Compound  Space group  Functional  Result
Hf$_{3}$NiPd$_{2}$GaAl$_{2}$  Amm2  DFT (r2SCAN)  field gradient Vzz (Ni) 2.30 ×10²¹ V/m²; field gradient's asymmetry (Ni) 0.43; quadrupole coupling size (Ni) 9.01 MHz; highest NQR line (Ni) 4.64 MHz; field gradient Vzz (Pd) 11.1 ×10²¹ V/m²; field gradient's asymmetry (Pd) 0.27
Nb$_{2}$MoSe$_{6}$  C2/m  r2SCAN+rVV10  field gradient Vzz (Nb) -7.25 ×10²¹ V/m²; field gradient's asymmetry (Nb) 0.02; quadrupole coupling size (Nb) 56.1 MHz; highest NQR line (Nb) 9.35 MHz; field gradient Vzz (Mo) -10.3 ×10²¹ V/m²; field gradient's asymmetry (Mo) 0.48
PdIn$_{6}$Sb$_{2}$  P$\bar{6}$2m  r2SCAN+rVV10  field gradient Vzz (Pd) 2.32 ×10²¹ V/m²; field gradient's asymmetry (Pd) 0.00; quadrupole coupling size (Pd) 37.0 MHz; highest NQR line (Pd) 11.1 MHz; field gradient Vzz (Sb) -8.72 ×10²¹ V/m²; field gradient's asymmetry (Sb) 0.00
CsAuI2Br  I4/mmm  r2SCAN+rVV10  field gradient Vzz (Cs) -0.56 ×10²¹ V/m²; field gradient's asymmetry (Cs) 0.00; quadrupole coupling size (Cs) 0.046 MHz; highest NQR line (Cs) 0.010 MHz; field gradient Vzz (I) 83.2 ×10²¹ V/m²; field gradient's asymmetry (I) 0.05
RaGeN$_{2}$  Cmce  DFT (r2SCAN)  field gradient Vzz (Ra) 36.8 ×10²¹ V/m²; field gradient's asymmetry (Ra) 0.84; field gradient Vzz (Ge) 4.16 ×10²¹ V/m²; field gradient's asymmetry (Ge) 0.18; quadrupole coupling size (Ge) 19.7 MHz; highest NQR line (Ge) 3.28 MHz
BaMg5Ga3  Cmcm  DFT (r2SCAN)  field gradient Vzz (Ba) 1.51 ×10²¹ V/m²; field gradient's asymmetry (Ba) 0.24; quadrupole coupling size (Ba) 8.62 MHz; highest NQR line (Ba) 4.35 MHz
Ta$_{5}$AlSi$_{2}$  I4/mcm  DFT (r2SCAN)  field gradient Vzz (Al) 1.01 ×10²¹ V/m²; field gradient's asymmetry (Al) 0.00; quadrupole coupling size (Al) 3.58 MHz; highest NQR line (Al) 1.07 MHz; field gradient Vzz (Si) 2.21 ×10²¹ V/m²; field gradient's asymmetry (Si) 0.40
NbH$_{10}$C$_{4}$OS$_{2}$Cl$_{3}$  P1  r2SCAN+rVV10  field gradient Vzz (Nb) -9.27 ×10²¹ V/m²; field gradient's asymmetry (Nb) 0.53; quadrupole coupling size (Nb) 71.7 MHz; highest NQR line (Nb) 11.7 MHz; field gradient Vzz (O) -5.14 ×10²¹ V/m²; field gradient's asymmetry (O) 0.31
Cu2CdSn3S8  R-3m  DFT (r2SCAN)  field gradient Vzz (Sn) 1.52 ×10²¹ V/m²; field gradient's asymmetry (Sn) 0.83
laurionite-type Sr(OH)I  -  DFT (r2SCAN)  field gradient Vzz (Sr) 7.84 ×10²¹ V/m²; field gradient's asymmetry (Sr) 0.80; quadrupole coupling size (Sr) 57.8 MHz; highest NQR line (Sr) 9.11 MHz; field gradient Vzz (O) 13.1 ×10²¹ V/m²; field gradient's asymmetry (O) 0.02
TaNiTe$_{2}$  Pmna  r2SCAN+rVV10  field gradient Vzz (Ni) 1.47 ×10²¹ V/m²; field gradient's asymmetry (Ni) 0.51; quadrupole coupling size (Ni) 5.74 MHz; highest NQR line (Ni) 2.99 MHz; field gradient Vzz (Ta) 17.3 ×10²¹ V/m²; field gradient's asymmetry (Ta) 0.12
Nb$_{5}$Se$_{4}$  I4/m  DFT (r2SCAN)  field gradient Vzz (Se) 4.96 ×10²¹ V/m²; field gradient's asymmetry (Se) 0.43
Y$_{2}$CuAs$_{2}$  P6$_{3}$/mmc  DFT (r2SCAN)  field gradient Vzz (Y) 0.19 ×10²¹ V/m²; field gradient's asymmetry (Y) 0.00; field gradient Vzz (Cu) 3.02 ×10²¹ V/m²; field gradient's asymmetry (Cu) 0.00; quadrupole coupling size (Cu) 16.0 MHz; highest NQR line (Cu) 8.02 MHz
RhBr$_{3}$  C2/m  r2SCAN+rVV10  field gradient Vzz (Rh) 1.15 ×10²¹ V/m²; field gradient's asymmetry (Rh) 0.00
C$_{14}$H$_{28}$CoN$_{2}$O$_{16}$P$_{4}$  P$\bar{1}$  r2SCAN+rVV10  field gradient Vzz (N) 2.52 ×10²¹ V/m²; field gradient's asymmetry (N) 0.64; quadrupole coupling size (N) 1.24 MHz; highest NQR line (N) 1.13 MHz; field gradient Vzz (Co) 10.3 ×10²¹ V/m²; field gradient's asymmetry (Co) 0.47
ordered BaPt$_{3}$Sn$_{0.5}$Ge$_{0.5}$  C2/m  DFT (r2SCAN)  field gradient Vzz (Ge) -7.90 ×10²¹ V/m²; field gradient's asymmetry (Ge) 0.10; quadrupole coupling size (Ge) 37.4 MHz; highest NQR line (Ge) 6.23 MHz
AgZnAl4  C2/m  DFT (r2SCAN)  field gradient Vzz (Ag) 0.94 ×10²¹ V/m²; field gradient's asymmetry (Ag) 0.28; field gradient Vzz (Zn) 1.23 ×10²¹ V/m²; field gradient's asymmetry (Zn) 0.94; quadrupole coupling size (Zn) 3.64 MHz; highest NQR line (Zn) 0.972 MHz
YNbCo$_{4}$B$_{4}$  P4/mmm  DFT (r2SCAN)  field gradient Vzz (Co) 1.02 ×10²¹ V/m²; field gradient's asymmetry (Co) 0.88; quadrupole coupling size (Co) 10.4 MHz; highest NQR line (Co) 2.04 MHz
Y6C2NS3  C2/m  DFT (r2SCAN)  field gradient Vzz (C) 0.29 ×10²¹ V/m²; field gradient's asymmetry (C) 0.46; field gradient Vzz (N) -0.51 ×10²¹ V/m²; field gradient's asymmetry (N) 0.23; quadrupole coupling size (N) 0.251 MHz; highest NQR line (N) 0.202 MHz
Lu$_{5}$Pd$_{2}$In$_{4}$  Pbam  DFT (r2SCAN)  field gradient Vzz (Pd) 9.29 ×10²¹ V/m²; field gradient's asymmetry (Pd) 0.45; quadrupole coupling size (Pd) 148 MHz; highest NQR line (Pd) 42.9 MHz
SrIrCuSi2  I-4m2  DFT (r2SCAN)  field gradient Vzz (Sr) -2.82 ×10²¹ V/m²; field gradient's asymmetry (Sr) 0.00; quadrupole coupling size (Sr) 20.8 MHz; highest NQR line (Sr) 3.47 MHz; field gradient Vzz (Cu) 2.51 ×10²¹ V/m²; field gradient's asymmetry (Cu) 0.00
Rb3Y3PuTe8  R-3m  r2SCAN+rVV10  field gradient Vzz (Rb) -3.33 ×10²¹ V/m²; field gradient's asymmetry (Rb) 0.41; quadrupole coupling size (Rb) 10.8 MHz; highest NQR line (Rb) 5.53 MHz; field gradient Vzz (Y) -0.40 ×10²¹ V/m²; field gradient's asymmetry (Y) 0.56
BiMgFe$_{2}$O$_{6}$  R3  r2SCAN+U  field gradient Vzz (Bi) 6.41 ×10²¹ V/m²; field gradient's asymmetry (Bi) 0.00; quadrupole coupling size (Bi) 65.4 MHz; highest NQR line (Bi) 10.9 MHz; field gradient Vzz (Mg) 0.52 ×10²¹ V/m²; field gradient's asymmetry (Mg) 0.00
YRuRh  Imma  DFT (r2SCAN)  field gradient Vzz (Rh) -6.53 ×10²¹ V/m²; field gradient's asymmetry (Rh) 0.13
BaVSbO$_{6}$  P$\bar{3}$1c  DFT (r2SCAN)  field gradient Vzz (Ba) -7.45 ×10²¹ V/m²; field gradient's asymmetry (Ba) 0.00; quadrupole coupling size (Ba) 42.5 MHz; highest NQR line (Ba) 21.2 MHz; field gradient Vzz (V) -0.57 ×10²¹ V/m²; field gradient's asymmetry (V) 0.00
Hf3Mn2Zn  P4/mmm  DFT (r2SCAN)  field gradient Vzz (Mn) 0.32 ×10²¹ V/m²; field gradient's asymmetry (Mn) 0.00; quadrupole coupling size (Mn) 2.57 MHz; highest NQR line (Mn) 0.772 MHz; field gradient Vzz (Zn) 0.36 ×10²¹ V/m²; field gradient's asymmetry (Zn) 0.00
Ag$_{3}$Au$_{4}$Ga$_{2}$  C2/m  DFT (r2SCAN)  field gradient Vzz (Ga) 4.39 ×10²¹ V/m²; field gradient's asymmetry (Ga) 0.16; quadrupole coupling size (Ga) 18.1 MHz; highest NQR line (Ga) 9.11 MHz
WO$_{3}$  P$\bar{4}$2$_{1}$m  DFT (r2SCAN)  field gradient Vzz (W) 14.9 ×10²¹ V/m²; field gradient's asymmetry (W) 0.40
RaRuF$_{6}$  R$\bar{3}$m  DFT (r2SCAN)  field gradient Vzz (Ra) 9.08 ×10²¹ V/m²; field gradient's asymmetry (Ra) 0.01; field gradient Vzz (Ru) -26.8 ×10²¹ V/m²; field gradient's asymmetry (Ru) 0.07; quadrupole coupling size (Ru) 298 MHz; highest NQR line (Ru) 89.2 MHz
RbAgGa2Br8  P-3  r2SCAN+rVV10  field gradient Vzz (Ga) -0.34 ×10²¹ V/m²; field gradient's asymmetry (Ga) 0.00; quadrupole coupling size (Ga) 1.40 MHz; highest NQR line (Ga) 0.700 MHz
Ca2Ir4ZnAs3  P-4m2  DFT (r2SCAN)  field gradient Vzz (Ca) 1.03 ×10²¹ V/m²; field gradient's asymmetry (Ca) 0.24; quadrupole coupling size (Ca) 1.01 MHz; highest NQR line (Ca) 0.215 MHz; field gradient Vzz (Zn) -0.04 ×10²¹ V/m²
hexagonal MnPtGa  P6$_{3}$/mmc  DFT (r2SCAN)  field gradient Vzz (Mn) -0.95 ×10²¹ V/m²; field gradient's asymmetry (Mn) 0.00; quadrupole coupling size (Mn) 7.57 MHz; highest NQR line (Mn) 2.27 MHz; field gradient Vzz (Ga) 9.97 ×10²¹ V/m²; field gradient's asymmetry (Ga) 0.00